Calculated properties

V_O point defect at the 180° DW on (010) in o-HfO2 (Pca2_1), DW: locally Pbca (tetragonal pattern inverted, polar layers in register), charge: +2, defect position in nonpolar parent cell: (0.25, 0.75, 0.25), site: 3-fold O, DW area per defect: 53 Å² / r2SCAN on r2SCAN+rVV10 geometries (remark: not checked against measurements; uncorrected for its images' field, which can attract the wall) / defect binding energy at the domain wall, where positive values favor binding: -0.002 eV / abs(E_domain 1 − E_domain 2) of the defect: 0.000 eV
V_O defect in the interface region of a-SiO2 on a-InGaZnO4, interface model 2, 0.5 Å into the amorphous InGaZnO4 from interface 2, total charge +2, reaction: H in the O vacancy + H on a nearby anion → the vacancy + H2 / HSE06 (remark: one path at one site in one model; an end point may not be fully relaxed; more than one step, with one saddle converged; not checked against measurements) / forward activation energy: 2.36 eV
a-SiCN:H (39 at.% H, Si36N22C28H54), reaction Si-C + HCl → Si-Cl + H-C of one molecule with one Si-C bond, one representative site, d(Si–C) = 1.87 Å, attacked Si bound to 1 N + 3 C, leaving C to 2 H + 2 Si, ∠Si–C–X = 105°, 113°, 117° / r2SCAN on r2SCAN+rVV10 geometries (remark: not checked against measurements; the glass is a bond-switching model) / energy of the unreacted molecule adjacent to the bond vs. the isolated molecule and guest-free glass: -0.15 eV
4H-CSi (P63mc), Ni substitutional on Si, most stable configuration of each charge state / HSE06 (remark: not checked against measurements) / P_min (q = 0), lowest principal value of the elastic dipole tensor P_ij (P > 0 for expansion): -2.5 eV / middle principal value of the elastic dipole tensor P_ij at q = 0 (positive = expands the crystal): 5.0 eV / highest principal component of the elastic dipole tensor, P_max (charge state 0, positive for expansion of the host): 5.6 eV
a-InGaZnO (In:Ga:Zn = 3:1:1), O atom (bonded to 2 In and 2 Zn; 2.83 Å from the defect) at interstitial H (charge -1; as H on metal; nearest metals In at 1.8 Å, Ga at 1.9 Å, In at 2.8 Å, In at 3.0 Å and In at 3.2 Å) / HSE06 on r2SCAN geometries (remark: such values missed their lab check; a learned potential made the glass; usually not the lowest form at this charge) / ¹⁷O NMR quadrupolar coupling parameter C_Q: 3.38 MHz
thermal ALD of Al3Ta on Al-terminated Al3Ta(110) from TaBr5, then AlH3(N(CH3)3), doses: 10 Pa for 2 s then 100 Pa for 10 s, with 5 s purges / a mean-field microkinetic model on RPBE//rev-vdW-DF2 (worse than guessing on published processes) (remark: this model missed its lab check; some by-products' volatility is assumed; saturation is unsure, as dense layers rebuild the surface; growth; the co-reactant alone keeps depositing its own metal) / net Al deposition per ALD cycle at 100 °C: 0.88 atoms/nm² / net Ta deposition per ALD cycle at 100 °C: 0.29 atoms/nm²
gaseous H2CS, name: thioformaldehyde / ωB97M-V//ωB97X-D3(BJ) / E(cation, optimized) − E(cation, neutral geometry): -0.01 eV / ΔE for anion relaxation from the neutral equilibrium structure: -0.19 eV
(2×2)-O/Ru(0001) (0.25 ML, hcp hollow), Cl atom (bonded to Si, and to Ru of the surface; Cl-Si 2.39 Å, Cl-surface Ru 2.41 Å; one of 2 alike) of intact adsorbed Si2Cl6, surface coverage 0.99 nm⁻² / r2SCAN ΔSCF on r2SCAN+rVV10 geometries (remark: its lab check passed, but had no case like this; at best metastable, as a reacted form is lower) / Cl 2p3/2 binding energy (referenced to the Fermi level, calibrated to one measured line): 198.26 eV
elementary step CCHCHCHC* + * → CHCHC* + CHC* on Si-terminated TaSi2(10-12) / harmonic transition-state theory on optB88-vdW//rev-vdW-DF2 (remark: the same calculation in rev-vdW-DF2 missed its lab check on barriers; the surface itself rearranges) / 200 °C forward rate constant, log10(k/s⁻¹): 4.7 / 300 °C forward rate constant, log10(k/s⁻¹): 6.1 / 400 °C forward rate constant, log10(k/s⁻¹): 7.2 / log10 of the reverse reaction rate per site in s⁻¹ at unit coverages and 300 °C: -0.5
gas-phase reaction AlH2I → AlH + HI / CCSD(T)//PBE0-D3(BJ) (remark: not checked against measurements) / heat of reaction at 298 K (ΔH, negative if exothermic): 258.5 kJ/mol
H_i in amorphous InGaZnO4 generated with a cooling rate of 3 K/ps, 168-atom supercell, sample 2 / r2SCAN + transition-state theory (remark: a learned potential made the glass; the activation energy is too high, to judge by measurements) / log₁₀(D / cm² s⁻¹) in charge state +1 at 100 °C: -18.0 / log₁₀(D / cm² s⁻¹) in charge state +1 at 200 °C: -14.4 / log₁₀(D / cm² s⁻¹) in charge state +1 at 300 °C: -12.0 / log₁₀(D / cm² s⁻¹) in charge state +1 at 400 °C: -10.4
TiN(001)/a-HfO2/TiN(001) stack, Ti atom (bonded to 1 O at 1.89 Å and 5 N at 2.05 to 2.16 Å; bonded to the added O; in the electrode's outer plane) at interstitial O (1.7 Å into the amorphous HfO2 from the electrode's outer plane) in a stack / PBEsol ΔSCF on r2SCAN geometries (remark: atoms' shifts narrowly missed their lab check; one small model of the interface; the stack has a lower, rebuilt form; includes a wider rearrangement of the stack; atoms move off their sites) / Ti 2p3/2 binding energy relative to the Fermi level, calibrated to one measured line: 455.70 eV / Ti 2p XPS peak shift on the binding-energy scale, measured from the mean position inside the defect-free electrode: 0.09 eV / Ti 2p initial-state shift with respect to the average binding energy in the electrode interior of the defect-free stack: -0.03 eV / final-state shift ΔE_final(Ti 2p) from the defect-free electrode-interior average: 0.12 eV
bare W(110) surface, reaction Hhfac → C5HF6O2* + H* (by C-H scission; Hhfac = hexafluoroacetylacetone (enol)), 1.13 nm² supercell, gas pressure 10 Pa / transition-state theory on rev-vdW-DF2//r2SCAN+rVV10 (remark: this method missed its lab check on sticking probabilities; assumes that the H is carried off; with estimated vibrations) / log10 of the net turnover frequency in s⁻¹ at 150 °C, neglecting competing reactions: 1.0 / log10 of the net turnover frequency in s⁻¹ at 250 °C, neglecting competing reactions: 3.4 / log10 of the net turnover frequency in s⁻¹ at 350 °C, neglecting competing reactions: 4.1 / log10 of the net turnover frequency in s⁻¹ at 450 °C, neglecting competing reactions: 4.1
non-crystalline Hf0.5Zr0.5O2 layer over a non-crystalline SiO2 underlayer, Hf atom (bonded to 5 O at 1.98 to 2.14 Å; 0.9 Å into the amorphous Hf0.5Zr0.5O2 from the interface) in a stack / HSE06 ΔSCF (remark: atoms' shifts narrowly missed their lab check; one small model of the interface; the frozen core made Hf's shifts 21% too large in test molecules) / Hf 4f XPS peak shift towards higher binding energy from the average position inside the amorphous Hf0.5Zr0.5O2: 0.20 eV
tetragonal MoSi2 (I4/mmm), diffusion of interstitial Ge / optB86b-vdW on r2SCAN geometries (remark: not checked against measurements; may not be converged with the cell's size; a lower, disordered structure isn't counted) / solution energy at the highest saddle point, relative to bulk Ge: 6.47 eV
near-interface Si dangling bond (three Si–C back bonds) in polar-face 4H-SiC/SiO2 after H addition, 0.8 Å inside 4H-SiC from interface 1, SiO2/4H-SiC on the (0001) Si face / r2SCAN (remark: one site in one model; shallow levels aren't counted; a lower structure may be missing) / stable charge state across the 4H-SiC band gap: 0.00 e
clean TiN(100), reaction Mo(PhEt)2 → Mo(PhEt)* + PhEt* (Mo(PhEt)2 = bis(ethylbenzene)molybdenum) at a full inhibitor layer of trimethoxy(propyl)silane (bound by Si(nPr)(OMe)3 → SiC5H13O2* + CH3O*; 1.7 per nm²), less one molecule per cell,, slab cell with a surface area of 1.78 nm² / r2SCAN+rVV10 (remark: a spectator ligand has slipped on or left its metal; an unconfirmed saddle; its electronic state is in doubt) / TS Mo–C distance (reacting, shortest of 6): 2.23 Å / longest reacting Mo–C distance at the TS (of 6): 2.86 Å / Mo–N distance between the reacting atoms in the transition state: 2.39 Å / C–Ti distance between the reacting atoms in the transition state: 2.69 Å
monoclinic ZrO2 (P21/c), interstitial F, net spin 2 μB at charge +1 and 1 μB at charge 0, in a metastable form at charge 0 / HSE06 (remark: the same atoms are lower as another defect; the host also self-traps holes; from an extrapolated curve; such barriers missed their lab check, and real ones can be far lower) / height of the crossing point above the initial-state minimum in the configuration coordinate diagram, hole capture at q = 0: 0.07 eV / Marcus barrier for valence-band hole capture by the 0 charge state: 0.09 eV
polar orthorhombic (Pca21) ZrO2 with Cd on 3.12% of the cation sites and compensating vacancies on 1.56% of the O sites, stress-free, one quasi-random Zr31CdO63 cell, uniform polarization reversal with oxygen crossing the cation planes, through Pbcm / r2SCAN+rVV10 (remark: not checked against measurements) / activation barrier for ferroelectric switching: 129.7 meV per formula unit / E_reversed − E_initial (dopants fixed in place): 0.0 meV per formula unit / half of the polarisation reversal 2P_s along the c-axis: 64.7 μC/cm²
wurtzite Al0.83Sc0.17N with In on 2.08% of the cation sites, stress-free, one quasi-random Al39Sc8InN48 cell, single domain / r2SCAN (remark: the same calculation in r2SCAN+rVV10 missed its lab check) / piezo coefficient d33: 9.4 pm/V / piezo coefficient d31: -3.7 pm/V / piezo coefficient d15: -2.7 pm/V / d33,f with in-plane substrate clamping, along c: 6.30 pm/V
the gas-phase ion-pair formation e⁻ + Rh(C5Me5)(CO)2 → Rh(C5Me5)(CO)⁻ + CO⁺ + e⁻ / r2SCAN-D4//ωB97X-D3(BJ) (remark: not checked against measurements) / thermodynamic threshold (T = 0 K): 15.03 eV
amorphous In-Zn-O with In:Zn = 1:3, O atom (neighbours Zn at 1.94 Å (which has 5 O), Zn at 1.99 Å (4 O), Zn at 2.00 Å (4 O), Zn at 2.01 Å (4 O)), defect-free quenched configuration #3, spectral broadening 1 eV, measured ZnO peak used as the energy calibration standard / r2SCAN with a full core hole (remark: not checked against measurements; a learned potential made the glass) / oxygen K-edge photoabsorption cross section at peak 1 of 3: 1.20 Mb / oxygen K-edge photoabsorption cross section at peak 2 of 3: 1.19 Mb / σ_peak (O K-edge XAS, peak 3 of 3): 0.44 Mb
corundum-type Ga2O3, As substitutional on O, charge -1, defect conc. 1E20 cm-3, w/o free-carrier scattering / HSE06 (partly with r2SCAN force constants) + T-matrix and Boltzmann transport (remark: the same calculation in r2SCAN missed its lab check on dopants that give free carriers) / average phonon-defect scattering rate at 1.5 THz due to the mass difference only: 0.18 ns⁻¹ / average phonon-defect scattering rate at 2 THz due to the mass difference only: 0.62 ns⁻¹ / average phonon-defect scattering rate at 3 THz due to the mass difference only: 4.1 ns⁻¹ / average phonon-defect scattering rate at 4 THz due to the mass difference only: 9.6 ns⁻¹ / average phonon-defect scattering rate at 6 THz due to the mass difference only: 16 ns⁻¹ / average phonon-defect scattering rate at 8 THz due to the mass difference only: 18 ns⁻¹
the reaction SiHOH* → SiOH* + H* on Si-terminated Mo3Si(110) / r2SCAN+rVV10//rev-vdW-DF2 (remark: the same calculation in rev-vdW-DF2 missed its lab check; the top lies below the separated reactants or products) / reaction barrier measured from the adsorbed reactant: 0.21 eV